a free-standing (-201) film of 6 cation layers cut from θ (C2/m) Al2O3, indexed on a 11.8 × 2.9 × 5.6 Å cell, 2×1 cell, with 2 H2O taken up on each face per 41 Å² cell | r2SCAN+rVV10 (remark: not checked against measurements) | effective co-ordination number of cation layer 1, counting inwards from each face and averaging the two 4.9 | effective co-ordination number of cation layer 2, counting inwards from each face and averaging the two 4.8 | effective co-ordination number of cation layer 3, counting inwards from each face and averaging the two 4.9
antipolar Pbca Hf0.5Zr0.5O2 (100) slab in vacuum (6 cation layers), orientation given in the axes of a 10.0 × 5.2 × 5.1 Å cell, Hf planes alternating with Zr planes, 1 HCl per surface, in-plane cell area 27 Å² | r2SCAN+rVV10 (remark: not checked against measurements) | effective co-ordination number of cation layer 1, counting inwards from each face and averaging the two 6.3 | effective co-ordination number of cation layer 2, counting inwards from each face and averaging the two 6.8 | effective co-ordination number of cation layer 3, counting inwards from each face and averaging the two 6.9
free-standing SnO2(001) (α-PbO2-type parent phase, Pbcn, No. 60, thickness of 10 cation layers), indices defined for lattice constants 4.7, 5.7, 5.2 Å, nothing adsorbed | r2SCAN+rVV10 (remark: not checked against measurements) | effective co-ordination number of cation layer 1, counting inwards from each face and averaging the two 4.8 | effective co-ordination number of cation layer 2, counting inwards from each face and averaging the two 6.0 | effective co-ordination number of cation layer 3, counting inwards from each face and averaging the two 6.0 | effective co-ordination number of cation layer 4, counting inwards from each face and averaging the two 6.0 | effective co-ordination number of cation layer 5, counting inwards from each face and averaging the two 6.0